Simulation summary

[band alignment in G0W0 (on r2SCAN's bands)] Zn2BeO3 in Cmc21, (100) surface (remark: from the mean of two faces 0.3 eV apart; about 0.6 eV less on a face of like energy): EA (G0W0) = 3.70 eV
[band alignment in G0W0 (on r2SCAN's bands)] scheelite SrWO4 in I41/a, (001) surface: EA (G0W0) = 1.80 eV